DFT results

| crystal | symmetry | theory | result |
|---|---|---|---|
| cubic Fr₂NaCmI₆ | #225 | r2SCAN+rVV10 | DOS effective mass md* of the conduction band 16 mₑ; effective density of states in the conduction band at room temperature 1.6e+21 cm^-3; splitting between the lowest CB and the next like-spin CB 0.09 eV; energy distance to the bottom of the conduction band of opposite spin 0.73 eV; valence-band hole effective mass 1.5 mₑ; m*_DOS,h 5.6 mₑ |
| trigonal IrO₆TeZn | #163 | r2SCAN meta-GGA | DOS effective mass md* of the conduction band 11 mₑ; effective density of states in the conduction band at room temperature 8.9e+20 cm^-3; splitting between the lowest CB and the next like-spin CB 0.00 eV; valence-band hole effective mass 2.8 mₑ; m*_DOS,h 8.0 mₑ; effective valence band density of states (300 K) 5.6e+20 cm^-3 |
| orthorhombic CsF₅Ge | #74 | r2SCAN meta-GGA | DOS effective mass md* of the conduction band 0.69 mₑ; effective density of states in the conduction band at room temperature 1.4e+19 cm^-3; gap to the next-higher conduction band 2.40 eV; valence-band hole effective mass 9.3 mₑ; m*_DOS,h 12 mₑ; effective valence band density of states (300 K) 1e+21 cm^-3 |
| monoclinic Ag₂O₇V₂ | #15 | r2SCAN meta-GGA | DOS effective mass md* of the conduction band 3.6 mₑ; effective density of states in the conduction band at room temperature 1.7e+20 cm^-3; splitting between the lowest CB and the next like-spin CB 0.03 eV; valence-band hole effective mass 3.2 mₑ; m*_DOS,h 5.8 mₑ; effective valence band density of states (300 K) 3.5e+20 cm^-3 |
| monoclinic As₂Ba₃S₇ | #15 | r2SCAN+rVV10 | DOS effective mass md* of the conduction band 3.7 mₑ; effective density of states in the conduction band at room temperature 1.8e+20 cm^-3; gap to the next-higher conduction band 0.00 eV; valence-band hole effective mass 15 mₑ; m*_DOS,h 11 mₑ; effective valence band density of states (300 K) 8.7e+20 cm^-3 |
| monoclinic Cl₆DyRb₃ | #14 | r2SCAN+rVV10 | DOS effective mass md* of the conduction band 1.8 mₑ; effective density of states in the conduction band at room temperature 6.2e+19 cm^-3; gap to the next-higher conduction band 0.00 eV; valence-band hole effective mass 12 mₑ; m*_DOS,h 13 mₑ; effective valence band density of states (300 K) 1.2e+21 cm^-3 |
| triclinic AgCl₈H₂Np | #2 | r2SCAN+rVV10 | DOS effective mass md* of the conduction band 5.3 mₑ; effective density of states in the conduction band at room temperature 3.1e+20 cm^-3; splitting between the lowest CB and the next like-spin CB 0.18 eV; valence-band hole effective mass 1.3 mₑ; m*_DOS,h 6.0 mₑ; effective valence band density of states (300 K) 3.7e+20 cm^-3 |
| orthorhombic C₉H₁₃NO₃S₂ | #31 | r2SCAN+rVV10 | DOS effective mass md* of the conduction band 2.9 mₑ; effective density of states in the conduction band at room temperature 1.2e+20 cm^-3; gap to the next-higher conduction band 0.05 eV; valence-band hole effective mass 13 mₑ; m*_DOS,h 9.5 mₑ; effective valence band density of states (300 K) 7.3e+20 cm^-3 |
| Cr(PO4)F | P-1 | r2SCAN+U | DOS effective mass md* of the conduction band 1.5 mₑ; effective density of states in the conduction band at room temperature 4.7e+19 cm^-3; splitting between the lowest CB and the next like-spin CB 0.15 eV; energy distance to the bottom of the conduction band of opposite spin 2.12 eV; valence-band hole effective mass 4.5 mₑ; m*_DOS,h 5.5 mₑ |
| triclinic Ge₄P₄Ru | #1 | r2SCAN meta-GGA | DOS effective mass md* of the conduction band 0.52 mₑ; effective density of states in the conduction band at room temperature 9.3e+18 cm^-3; gap to the next-higher conduction band 0.73 eV; valence-band hole effective mass 1.2 mₑ; m*_DOS,h 1.4 mₑ; effective valence band density of states (300 K) 4.3e+19 cm^-3 |
| monoclinic AuH₃K₂ | #15 | r2SCAN meta-GGA | DOS effective mass md* of the conduction band 0.54 mₑ; effective density of states in the conduction band at room temperature 9.9e+18 cm^-3; gap to the next-higher conduction band 1.68 eV; valence-band hole effective mass 2.3 mₑ; m*_DOS,h 4.4 mₑ; effective valence band density of states (300 K) 2.3e+20 cm^-3 |
| MgGa2SiN4 | I-42m | r2SCAN meta-GGA | DOS effective mass md* of the conduction band 0.28 mₑ; effective density of states in the conduction band at room temperature 3.7e+18 cm^-3; gap to the next-higher conduction band 0.56 eV; valence-band hole effective mass 1.2 mₑ; m*_DOS,h 1.9 mₑ; effective valence band density of states (300 K) 6.6e+19 cm^-3 |